Relaxed structures from a DFT study of CoCl adsorbed on Co/Si-terminated CoSi(100) precovered with 5.1 I per nm²

They can include metastable forms and reference structures, such as a clean host or a free molecule. Learned potentials proposed many of the starting structures, and made any amorphous part.

A slab (ClCo49I6Si48), relaxed in rev-vdW-DF2 with the first 48 atoms held:
104
Lattice="12.4992 0 0 -3.1248 9.3744 0 0 0 22.5" pbc="T T F"
Co 0 2.219 6
Co 6.25 2.219 6
Co 3.125 5.344 6
Co 9.374 5.344 6
Co 0 8.469 6
Co 6.25 8.469 6
Si 0.983 0 6.055
Si 7.232 0 6.055
Si 4.107 3.125 6.055
Si 10.357 3.125 6.055
Si 0.983 6.25 6.055
Si 7.232 6.25 6.055
Si 4.687 0.58 6.874
Si 10.937 0.58 6.874
Co 2.468 1.562 6.929
Co 8.718 1.562 6.929
Si 1.562 3.704 6.874
Si 7.812 3.704 6.874
Co -0.657 4.687 6.929
Co 5.593 4.687 6.929
Si -1.562 6.829 6.874
Si 4.687 6.829 6.874
Co 2.468 7.812 6.929
Co 8.718 7.812 6.929
Co 4.687 2.468 8.21
Co 10.937 2.468 8.21
Co 1.562 5.593 8.21
Co 7.812 5.593 8.21
Co -1.562 8.718 8.21
Co 4.687 8.718 8.21
Si 0.58 1.562 8.264
Si 6.829 1.562 8.264
Si 3.704 4.687 8.264
Si 9.954 4.687 8.264
Si 0.58 7.812 8.264
Si 6.829 7.812 8.264
Co 5.344 0 9.139
Co 11.594 0 9.139
Si 3.125 0.983 9.084
Si 9.374 0.983 9.084
Co 2.219 3.125 9.139
Co 8.469 3.125 9.139
Si 0 4.107 9.084
Si 6.25 4.107 9.084
Co -0.906 6.25 9.139
Co 5.344 6.25 9.139
Si 3.125 7.232 9.084
Si 9.374 7.232 9.084
Co 0.033 2.236 10.429
Co 6.263 2.213 10.409
Co 3.135 5.336 10.414
Co 9.391 5.35 10.423
Co 0.018 8.458 10.422
Co 6.267 8.473 10.414
Si 0.994 0.001 10.484
Si 4.116 3.115 10.484
Si 10.364 3.141 10.475
Si 0.988 6.241 10.498
Si 7.229 6.252 10.484
Si 4.115 9.361 10.475
Si 4.708 0.546 11.311
Si 10.943 0.557 11.322
Co 2.495 1.544 11.338
Co 8.727 1.537 11.315
Si 1.602 3.698 11.312
Si 7.818 3.678 11.309
Co 5.604 4.655 11.323
Si -1.571 6.817 11.328
Si 4.709 6.797 11.317
Co 2.508 7.767 11.323
Co 8.702 7.817 11.327
Co -0.676 4.718 11.404
Co 10.952 2.472 12.546
Co 4.734 2.478 12.589
Co 1.586 5.591 12.616
Co 7.82 5.596 12.581
Co -1.523 8.684 12.574
Co 4.739 8.729 12.573
Si 6.819 1.516 12.771
Si 0.569 1.554 12.763
Si 3.702 4.635 12.819
Si 9.923 4.653 12.815
Si 0.612 7.738 12.778
Si 6.834 7.79 12.873
Co 5.339 6.137 13.446
Co 2.254 9.239 13.43
Si 3.321 0.893 13.53
Si 9.444 0.922 13.502
Co 2.21 3.026 13.499
Co 8.438 3.023 13.45
Si 0.108 3.988 13.489
Si 6.337 4.031 13.53
Si 3.257 7.147 13.53
Si 9.344 7.162 13.457
Co 8.466 9.302 13.566
Co -1 6.271 13.714
Co 1.455 0.791 14.72
Cl 11.856 0.519 15.689
I -1.005 7.95 15.719
I 8.534 2.019 15.832
I -0.91 4.513 15.793
I 5.678 5.266 15.878
I 2.705 8.461 15.864
I 2.503 2.705 16.026

A slab (ClCo49I6Si48, net moment 0.2 μB), relaxed in rev-vdW-DF2 with the first 48 atoms held:
104
Lattice="12.4992 0 0 -3.1248 9.3744 0 0 0 22.5" pbc="T T F"
Co 0 2.219 6
Co 6.25 2.219 6
Co 3.125 5.344 6
Co 9.374 5.344 6
Co 0 8.469 6
Co 6.25 8.469 6
Si 0.983 0 6.055
Si 7.232 0 6.055
Si 4.107 3.125 6.055
Si 10.357 3.125 6.055
Si 0.983 6.25 6.055
Si 7.232 6.25 6.055
Si 4.687 0.58 6.874
Si 10.937 0.58 6.874
Co 2.468 1.562 6.929
Co 8.718 1.562 6.929
Si 1.562 3.704 6.874
Si 7.812 3.704 6.874
Co -0.657 4.687 6.929
Co 5.593 4.687 6.929
Si -1.562 6.829 6.874
Si 4.687 6.829 6.874
Co 2.468 7.812 6.929
Co 8.718 7.812 6.929
Co 4.687 2.468 8.21
Co 10.937 2.468 8.21
Co 1.562 5.593 8.21
Co 7.812 5.593 8.21
Co -1.562 8.718 8.21
Co 4.687 8.718 8.21
Si 0.58 1.562 8.264
Si 6.829 1.562 8.264
Si 3.704 4.687 8.264
Si 9.954 4.687 8.264
Si 0.58 7.812 8.264
Si 6.829 7.812 8.264
Co 5.344 0 9.139
Co 11.594 0 9.139
Si 3.125 0.983 9.084
Si 9.374 0.983 9.084
Co 2.219 3.125 9.139
Co 8.469 3.125 9.139
Si 0 4.107 9.084
Si 6.25 4.107 9.084
Co -0.906 6.25 9.139
Co 5.344 6.25 9.139
Si 3.125 7.232 9.084
Si 9.374 7.232 9.084
Co 0.033 2.236 10.429
Co 6.263 2.213 10.409
Co 3.135 5.336 10.415
Co 9.391 5.35 10.423
Co 0.018 8.458 10.422
Co 6.267 8.473 10.414
Si 0.994 0.001 10.484
Si 4.116 3.115 10.484
Si 10.364 3.141 10.475
Si 0.988 6.241 10.498
Si 7.229 6.252 10.484
Si 4.115 9.361 10.475
Si 4.708 0.546 11.311
Si 10.943 0.557 11.322
Co 2.495 1.544 11.338
Co 8.727 1.537 11.314
Si 1.602 3.698 11.312
Si 7.818 3.678 11.309
Co 5.604 4.655 11.323
Si -1.571 6.817 11.328
Si 4.709 6.797 11.318
Co 2.508 7.768 11.323
Co 8.702 7.817 11.327
Co -0.676 4.718 11.404
Co 10.953 2.472 12.547
Co 4.734 2.478 12.589
Co 1.586 5.591 12.616
Co 7.82 5.596 12.582
Co -1.523 8.684 12.574
Co 4.739 8.729 12.573
Si 6.819 1.516 12.77
Si 0.569 1.554 12.762
Si 3.702 4.635 12.819
Si 9.923 4.653 12.815
Si 0.612 7.739 12.778
Si 6.834 7.789 12.873
Co 5.338 6.137 13.447
Co 2.254 9.239 13.431
Si 3.321 0.893 13.53
Si 9.444 0.922 13.502
Co 2.211 3.026 13.5
Co 8.438 3.023 13.451
Si 0.108 3.988 13.49
Si 6.337 4.031 13.53
Si 3.256 7.147 13.53
Si 9.344 7.161 13.456
Co 8.466 9.301 13.566
Co -0.999 6.271 13.713
Co 1.453 0.793 14.72
Cl 11.856 0.513 15.69
I -1 7.952 15.718
I 8.537 2.02 15.833
I -0.909 4.513 15.795
I 5.678 5.266 15.878
I 2.708 8.467 15.865
I 2.504 2.705 16.027

A slab (ClCo49I6Si48, net moment 1 μB), relaxed in rev-vdW-DF2 with the first 48 atoms held:
104
Lattice="12.4992 0 0 -3.1248 9.3744 0 0 0 22.5" pbc="T T F"
Co 0 2.219 6
Co 6.25 2.219 6
Co 3.125 5.344 6
Co 9.374 5.344 6
Co 0 8.469 6
Co 6.25 8.469 6
Si 0.983 0 6.055
Si 7.232 0 6.055
Si 4.107 3.125 6.055
Si 10.357 3.125 6.055
Si 0.983 6.25 6.055
Si 7.232 6.25 6.055
Si 4.687 0.58 6.874
Si 10.937 0.58 6.874
Co 2.468 1.562 6.929
Co 8.718 1.562 6.929
Si 1.562 3.704 6.874
Si 7.812 3.704 6.874
Co -0.657 4.687 6.929
Co 5.593 4.687 6.929
Si -1.562 6.829 6.874
Si 4.687 6.829 6.874
Co 2.468 7.812 6.929
Co 8.718 7.812 6.929
Co 4.687 2.468 8.21
Co 10.937 2.468 8.21
Co 1.562 5.593 8.21
Co 7.812 5.593 8.21
Co -1.562 8.718 8.21
Co 4.687 8.718 8.21
Si 0.58 1.562 8.264
Si 6.829 1.562 8.264
Si 3.704 4.687 8.264
Si 9.954 4.687 8.264
Si 0.58 7.812 8.264
Si 6.829 7.812 8.264
Co 5.344 0 9.139
Co 11.594 0 9.139
Si 3.125 0.983 9.084
Si 9.374 0.983 9.084
Co 2.219 3.125 9.139
Co 8.469 3.125 9.139
Si 0 4.107 9.084
Si 6.25 4.107 9.084
Co -0.906 6.25 9.139
Co 5.344 6.25 9.139
Si 3.125 7.232 9.084
Si 9.374 7.232 9.084
Co 0.012 2.226 10.422
Co 6.27 2.221 10.42
Co 3.131 5.337 10.425
Co 9.398 5.344 10.424
Co 0.015 8.466 10.419
Co 6.267 8.468 10.415
Si 0.99 0.004 10.475
Si 4.111 3.12 10.478
Si 10.366 3.128 10.487
Si 0.984 6.228 10.502
Si 7.244 6.25 10.479
Si 4.108 9.368 10.475
Si 4.712 0.55 11.313
Si 10.945 0.565 11.315
Co 2.494 1.529 11.323
Co 8.714 1.554 11.334
Si 1.569 3.677 11.34
Si 7.833 3.69 11.319
Co 5.616 4.672 11.316
Si -1.552 6.813 11.314
Si 4.701 6.79 11.313
Co 2.486 7.769 11.332
Co 8.714 7.815 11.33
Co -0.638 4.661 11.362
Co 4.731 2.486 12.574
Co 10.977 2.457 12.6
Co 1.594 5.599 12.636
Co 7.864 5.609 12.593
Co -1.53 8.741 12.573
Co 4.7 8.686 12.567
Si 0.586 1.54 12.813
Si 6.823 1.517 12.811
Si 3.694 4.639 12.793
Si 9.975 4.648 12.822
Si 6.826 7.74 12.82
Si 0.582 7.77 12.789
Si 9.355 0.804 13.422
Co 2.253 2.996 13.446
Co 2.225 9.259 13.446
Si 3.26 0.893 13.522
Si 6.326 4.036 13.462
Co 5.342 6.108 13.501
Co -0.907 6.162 13.463
Si 3.22 7.139 13.548
Si 9.47 7.174 13.491
Co 8.47 9.266 13.538
Co 8.45 3.065 13.559
Si 0.126 4.033 13.673
Co 10.378 1.949 14.947
Cl -0.468 3.438 15.738
I 2.747 2.059 15.851
I -1.568 6.706 15.864
I 2.495 8.352 15.862
I 5.55 5.565 15.963
I 8.182 9.271 16.049
I 8.447 3.056 16.069

A slab (ClCo49I6Si48), relaxed in rev-vdW-DF2 with the first 48 atoms held:
104
Lattice="12.4992 0 0 -3.1248 9.3744 0 0 0 22.5" pbc="T T F"
Co 0 2.219 6
Co 6.25 2.219 6
Co 3.125 5.344 6
Co 9.374 5.344 6
Co 0 8.469 6
Co 6.25 8.469 6
Si 0.983 0 6.055
Si 7.232 0 6.055
Si 4.107 3.125 6.055
Si 10.357 3.125 6.055
Si 0.983 6.25 6.055
Si 7.232 6.25 6.055
Si 4.687 0.58 6.874
Si 10.937 0.58 6.874
Co 2.468 1.562 6.929
Co 8.718 1.562 6.929
Si 1.562 3.704 6.874
Si 7.812 3.704 6.874
Co -0.657 4.687 6.929
Co 5.593 4.687 6.929
Si -1.562 6.829 6.874
Si 4.687 6.829 6.874
Co 2.468 7.812 6.929
Co 8.718 7.812 6.929
Co 4.687 2.468 8.21
Co 10.937 2.468 8.21
Co 1.562 5.593 8.21
Co 7.812 5.593 8.21
Co -1.562 8.718 8.21
Co 4.687 8.718 8.21
Si 0.58 1.562 8.264
Si 6.829 1.562 8.264
Si 3.704 4.687 8.264
Si 9.954 4.687 8.264
Si 0.58 7.812 8.264
Si 6.829 7.812 8.264
Co 5.344 0 9.139
Co 11.594 0 9.139
Si 3.125 0.983 9.084
Si 9.374 0.983 9.084
Co 2.219 3.125 9.139
Co 8.469 3.125 9.139
Si 0 4.107 9.084
Si 6.25 4.107 9.084
Co -0.906 6.25 9.139
Co 5.344 6.25 9.139
Si 3.125 7.232 9.084
Si 9.374 7.232 9.084
Co 0.017 2.224 10.419
Co 6.267 2.219 10.408
Co 3.143 5.347 10.44
Co 9.387 5.345 10.415
Co 0.018 8.469 10.426
Co 6.266 8.465 10.412
Si 0.99 0.001 10.481
Si 4.112 3.115 10.48
Si 10.366 3.121 10.477
Si 7.238 6.248 10.48
Si 0.99 6.255 10.493
Si 4.116 9.366 10.475
Si 4.697 0.559 11.308
Si 10.943 0.551 11.315
Co 8.724 1.544 11.309
Co 2.475 1.551 11.35
Si 1.57 3.683 11.329
Si 7.827 3.677 11.309
Co -0.651 4.677 11.327
Co 5.607 4.67 11.327
Si -1.561 6.803 11.328
Si 4.703 6.803 11.341
Co 8.722 7.793 11.316
Co 2.484 7.806 11.355
Co 4.725 2.455 12.583
Co 10.968 2.458 12.582
Co 1.56 5.576 12.609
Co 7.85 5.58 12.584
Co -1.532 8.716 12.577
Co 4.742 8.727 12.585
Si 0.585 1.516 12.814
Si 6.836 1.517 12.779
Si 3.735 4.589 12.782
Si 9.957 4.621 12.8
Si 6.84 7.749 12.828
Si 0.574 7.765 12.834
Si 3.205 0.893 13.526
Si 9.468 0.896 13.519
Co 8.484 2.984 13.482
Co 2.169 3.081 13.533
Si 0.05 4.04 13.499
Si 6.35 3.993 13.493
Co -0.928 6.117 13.502
Co 5.407 6.096 13.524
Si 9.442 7.172 13.534
Si 3.191 7.277 13.527
Co 8.478 9.246 13.457
Co 2.218 9.312 13.516
Co 3.173 5.492 14.742
I 2.292 1.809 15.807
I 10.79 0.208 15.857
I 7.877 3.257 15.896
I -1.831 6.488 15.859
I 5.68 0.033 15.974
I 5.194 6.248 16.01
Cl 1.654 5.365 16.248

A slab (ClCo49I6Si48, net moment 1.2 μB), relaxed in rev-vdW-DF2 with the first 48 atoms held:
104
Lattice="12.4992 0 0 -3.1248 9.3744 0 0 0 22.5" pbc="T T F"
Co 0 2.219 6
Co 6.25 2.219 6
Co 3.125 5.344 6
Co 9.374 5.344 6
Co 0 8.469 6
Co 6.25 8.469 6
Si 0.983 0 6.055
Si 7.232 0 6.055
Si 4.107 3.125 6.055
Si 10.357 3.125 6.055
Si 0.983 6.25 6.055
Si 7.232 6.25 6.055
Si 4.687 0.58 6.874
Si 10.937 0.58 6.874
Co 2.468 1.562 6.929
Co 8.718 1.562 6.929
Si 1.562 3.704 6.874
Si 7.812 3.704 6.874
Co -0.657 4.687 6.929
Co 5.593 4.687 6.929
Si -1.562 6.829 6.874
Si 4.687 6.829 6.874
Co 2.468 7.812 6.929
Co 8.718 7.812 6.929
Co 4.687 2.468 8.21
Co 10.937 2.468 8.21
Co 1.562 5.593 8.21
Co 7.812 5.593 8.21
Co -1.562 8.718 8.21
Co 4.687 8.718 8.21
Si 0.58 1.562 8.264
Si 6.829 1.562 8.264
Si 3.704 4.687 8.264
Si 9.954 4.687 8.264
Si 0.58 7.812 8.264
Si 6.829 7.812 8.264
Co 5.344 0 9.139
Co 11.594 0 9.139
Si 3.125 0.983 9.084
Si 9.374 0.983 9.084
Co 2.219 3.125 9.139
Co 8.469 3.125 9.139
Si 0 4.107 9.084
Si 6.25 4.107 9.084
Co -0.906 6.25 9.139
Co 5.344 6.25 9.139
Si 3.125 7.232 9.084
Si 9.374 7.232 9.084
Co 0.02 2.215 10.417
Co 6.267 2.226 10.413
Co 3.142 5.348 10.413
Co 9.391 5.35 10.428
Co 0.005 8.458 10.425
Co 6.271 8.469 10.422
Si 7.234 0 10.466
Si 4.109 3.125 10.489
Si 10.368 3.128 10.476
Si 0.984 6.237 10.484
Si 7.245 6.242 10.495
Si -2.138 9.35 10.506
Si 4.696 0.554 11.312
Si 10.957 0.568 11.309
Co 2.49 1.509 11.335
Co 8.715 1.563 11.293
Si 1.595 3.668 11.314
Si 7.82 3.7 11.32
Co -0.626 4.645 11.334
Co 5.589 4.684 11.33
Si 4.694 6.798 11.327
Co 2.486 7.784 11.322
Co 8.734 7.799 11.343
Si -1.559 6.791 11.35
Co 4.729 2.482 12.588
Co 10.973 2.471 12.574
Co 1.622 5.601 12.577
Co 7.862 5.596 12.614
Co -1.536 8.703 12.643
Co 4.708 8.732 12.564
Si 6.807 7.798 12.726
Si 0.584 1.496 12.823
Si 6.817 1.508 12.785
Si 9.965 4.645 12.823
Si 0.57 7.755 12.79
Si 3.722 4.651 12.868
Co 2.24 2.997 13.425
Co 2.208 9.26 13.448
Si 3.237 0.897 13.543
Si 9.418 0.942 13.451
Co 8.461 3.003 13.478
Si 0.154 3.992 13.512
Si 6.332 4.017 13.485
Co -0.86 6.104 13.461
Si 3.205 7.16 13.509
Co 8.434 9.286 13.494
Co 5.358 6.15 13.561
Si 9.541 7.133 13.719
Co 7.463 7.256 14.808
I 10.701 0.287 15.872
I 2.535 2.079 15.864
I 7.686 3.039 15.884
I -0.319 5.043 15.854
I 2.407 8.449 15.867
Cl 9.285 6.707 16.031
I 5.533 6.186 16.064

A slab (Co48I6Si48), relaxed in rev-vdW-DF2 with the first 48 atoms held:
102
Lattice="12.4992 0 0 -3.1248 9.3744 0 0 0 22.5" pbc="T T F"
Co 0 2.219 6
Co 6.25 2.219 6
Co 3.125 5.344 6
Co 9.374 5.344 6
Co 0 8.469 6
Co 6.25 8.469 6
Si 0.983 0 6.055
Si 7.232 0 6.055
Si 4.107 3.125 6.055
Si 10.357 3.125 6.055
Si 0.983 6.25 6.055
Si 7.232 6.25 6.055
Si 4.687 0.58 6.874
Si 10.937 0.58 6.874
Co 2.468 1.562 6.929
Co 8.718 1.562 6.929
Si 1.562 3.704 6.874
Si 7.812 3.704 6.874
Co -0.657 4.687 6.929
Co 5.593 4.687 6.929
Si -1.562 6.829 6.874
Si 4.687 6.829 6.874
Co 2.468 7.812 6.929
Co 8.718 7.812 6.929
Co 4.687 2.468 8.21
Co 10.937 2.468 8.21
Co 1.562 5.593 8.21
Co 7.812 5.593 8.21
Co -1.562 8.718 8.21
Co 4.687 8.718 8.21
Si 0.58 1.562 8.264
Si 6.829 1.562 8.264
Si 3.704 4.687 8.264
Si 9.954 4.687 8.264
Si 0.58 7.812 8.264
Si 6.829 7.812 8.264
Co 5.344 0 9.139
Co 11.594 0 9.139
Si 3.125 0.983 9.084
Si 9.374 0.983 9.084
Co 2.219 3.125 9.139
Co 8.469 3.125 9.139
Si 0 4.107 9.084
Si 6.25 4.107 9.084
Co -0.906 6.25 9.139
Co 5.344 6.25 9.139
Si 3.125 7.232 9.084
Si 9.374 7.232 9.084
Co 0.016 2.218 10.416
Co 6.265 2.219 10.417
Co 3.14 5.343 10.417
Co 9.39 5.343 10.417
Co 0.016 8.468 10.416
Co 6.265 8.468 10.417
Si 4.113 3.117 10.485
Si 10.362 3.117 10.485
Si 0.988 6.242 10.485
Si 7.237 6.242 10.485
Si -2.137 9.367 10.485
Si 4.113 9.367 10.485
Si 4.7 0.554 11.322
Si 10.95 0.555 11.322
Co 2.486 1.533 11.332
Co 8.735 1.533 11.332
Si 1.575 3.679 11.322
Si 7.825 3.679 11.322
Co -0.639 4.658 11.332
Co 5.611 4.658 11.332
Si -1.549 6.804 11.322
Si 4.7 6.804 11.322
Co 2.486 7.783 11.332
Co 8.735 7.783 11.332
Co 4.725 2.488 12.587
Co 10.975 2.488 12.587
Co 1.601 5.613 12.587
Co 7.85 5.613 12.587
Co -1.524 8.737 12.587
Co 4.725 8.738 12.587
Si 0.567 1.517 12.79
Si 6.816 1.517 12.789
Si 3.691 4.642 12.789
Si 9.941 4.642 12.789
Si 0.566 7.766 12.789
Si 6.816 7.766 12.789
Si 3.244 0.918 13.539
Si 9.493 0.918 13.539
Co 2.207 3.019 13.467
Co 8.457 3.018 13.467
Si 0.119 4.043 13.539
Si 6.369 4.043 13.54
Co -0.917 6.143 13.467
Co 5.332 6.143 13.467
Si 3.244 7.168 13.539
Si 9.493 7.168 13.539
Co 2.207 9.268 13.467
Co 8.457 9.268 13.467
I 2.485 2.101 15.871
I 8.735 2.101 15.871
I -0.64 5.226 15.872
I 5.609 5.225 15.871
I 2.484 8.35 15.871
I 8.735 8.35 15.871
